DFT results

Task: estimate the MACE-MPA-0 (machine-learned potential) result for YMn2Cd in R3m.
Answer: stiffness matrix element C44 47.64 GPa, Hill-averaged Poisson ratio 0.303, polycrystalline P-wave velocity 4.205 km/s, transverse elastic wave velocity in the polycrystal 2.237 km/s and elastic Debye temperature θD 273.9 K

Task: estimate the EAM (force field) result for TiTa4 in No. 166.
Answer: stiffness matrix element C44 53.51 GPa, Hill-averaged Poisson ratio 0.337, polycrystalline P-wave velocity 4.176 km/s, transverse elastic wave velocity in the polycrystal 2.072 km/s and elastic Debye temperature θD 264.6 K

Q: What does PBEsol give for PbAg2Se2 in P-3m1?
A: The stiffness matrix element C44 is 21.25 GPa, the Hill-averaged Poisson ratio is 0.366, the polycrystalline P-wave velocity is 3.255 km/s, the transverse elastic wave velocity in the polycrystal is 1.495 km/s and the elastic Debye temperature θD is 174.8 K.

Q: What does PET-OMat-S+D3(BJ) (machine-learned potential) give for SrBaSeTe in No. 160?
A: The stiffness matrix element C44 is 30.79 GPa, the Hill-averaged Poisson ratio is 0.261, the polycrystalline P-wave velocity is 3.621 km/s, the transverse elastic wave velocity in the polycrystal is 2.059 km/s and the elastic Debye temperature θD is 206.2 K.